PBE0-D3(BJ)//ωB97X-D3(BJ) gives dissociative electron attachment to gas-phase GeHCl yielding Cl⁻ and GeH (remark: not checked against measurements) a thermodynamic threshold (T = 0 K) of 0.52 eV.